First-principles data

## CoSi2 (cobalt disilicide), (113) surface plane, fluorite-type, no reconstruction, stepped surface with (111) terraces ending in a full Si-Co-Si layer, edge termination ranked most stable by PBEsol at the midpoint of the chemical potential range, minimum coordination number 5 (on Si), 1 extra Si atom per period with respect to the crystal and its terraces
RPBE on rescaled PBEsol geometries results
remark: not checked against measurements
E_surf (chemical potentials midway between the pure elements' limits): 1.75 J/m^2

## InGaZnO4 (amorphous), O atom (neighbours Ga at 1.92 Å (which has 5 O), Zn at 1.97 Å (4 O), Zn at 2.06 Å (5 O), In at 2.18 Å (5 O)), defect-free quenched configuration #8, spectral broadening 1 eV, measured ZnO peak used as the energy calibration standard
r2SCAN with half a core hole results
remark: such values missed their lab check; a learned potential made the glass
E_onset (O K-edge, σ = 0.25 Mb): 532.39 eV
O K-edge XAS centroid (528–548 eV): 539.11 eV
X-ray absorption peak energy Ep (O K edge, 1st of 3 peaks): 535.4 eV
O K-edge photoabsorption peak location (no. 2 of 3): 541.9 eV
O K-edge XANES peak position (peak 3 of 3): 545.7 eV